Within DFT-r2SCAN, zincblende GaP [F-43m, cubic] is found to have a formation energy of -0.53 eV/atom. When it is measured, the formation enthalpy is -102.5 kJ/mol, or -0.5312 eV/atom (zincblende, 300 K).

Within DFT-r2SCAN, Ni7Cu4Sn3Sb5 [Amm2, orthorhombic] is found to have a volume of 16.1 Å³/atom.

Within DFT-r2SCAN, FeIn2 [P4/mmm, tetragonal] is found to have a formation energy of 0.06 eV/atom.

Within PBEsol, at the ground state's structure, LuSiO2N [C2/c, monoclinic] is found to have an estimated depth of Ce³⁺'s 5d level below the conduction band of 0.53 eV.

In4Se3S3 [I4_1md, tetragonal] was studied in DFT-r2SCAN, where its bulk modulus equals 50 GPa.

YTh2(10-11) surface [P6/mmm, hexagonal] was studied in DFT-r2SCAN, where its work function equals 3.27 eV.

Within DFT-r2SCAN, V9S16 [C2/m] is found to have a formation energy of -1.08 eV/atom.

Within DFT-r2SCAN, ScNiB3 [Cmcm, orthorhombic] is found to have a magnetic moment of 0.00 μB/atom.

KRu2Ge5 [I4/mcm, tetragonal] was studied in DFT-r2SCAN, where its volume equals 22.8 Å³/atom.

Na2PbS2 [P-3, trigonal] was studied in DFT-r2SCAN, where its density equals 4.26 g/cm³, its energy above competing phases equals 15 meV/atom and its cohesive energy equals 3.19 eV/atom.

RuIr3Sb3Te2S3 [R3, rhombohedral] was studied in r2SCAN+rVV10, where its magnetic moment equals 0.00 μB/atom.

MgCu3(211) surface [Pm-3m, cubic] was studied in DFT-r2SCAN, where its work function equals 4.09 eV.

K3Y3AgMg4GaSe3S9 [P3, trigonal] was studied in DFT-r2SCAN, where its shear modulus equals 23 GPa and its Young's modulus equals 61 GPa.

In2TeSe2 [R-3m, rhombohedral] was studied in r2SCAN+rVV10, where its volume equals 27.2 Å³/atom.

Ba2Ti3TaAs4O2 [Cmmm, orthorhombic] was studied in DFT-r2SCAN, where its largest atomic moment equals 0.51 μB, its magnetisation equals 0.00 T, its size of the spin polarisation at Fermi level equals 0.00 % and its lead of parallel spins over the best other order equals -33 meV per magnetic atom.

TcCu48Ge7 [Pmm2] was studied in DFT-r2SCAN, where its volume equals 12.0 Å³/atom.